Calculations on a C atom (bonded to H and 2 C; one of 2 alike) of intact adsorbed (1,5-cyclooctadiene)(ethylcyclopentadienyl)iridium on bare Ir(111) (coverage 0.63 per nm²) with r2SCAN on r2SCAN+rVV10 geometries (remark: partly dissociated, with a bond stretched by over 18%) yield a ground-state Bader charge of C of -0.02 e and an initial-state ΔBE(C 1s) range across like atoms (max − min) of 0.20 eV.